First-principles data

r2SCAN+rVV10 gives ferroelectric t-PbTiO3(001) (P4mm) between (001)-oriented platinum plates with no voltage across them (PbO-terminated, 17 cation planes thick, fcc Pt electrodes lattice-matched to the film, sharp monodomain model, top interface's terminal cations fully replaced by Ba) (remark: not checked against measurements) a Eup − E_down per unit area of 0.04 J/m^2.

PBEsol with a finer k-mesh on r2SCAN+rVV10 geometries predicts that a shorted metal-ferroelectric-metal structure of Pca2_1 Hf0.5Zr0.5O2(001) with W(110) as top and bottom electrodes (8 cation planes thick, ordered alloy, bcc W strained to fit the film, abrupt single-domain model, polarization counted from cubic fluorite, with Zr in place of all the outermost cations at its top interface) (remark: not checked against measurements) has a Eup − E_down per unit area of -0.01 J/m^2.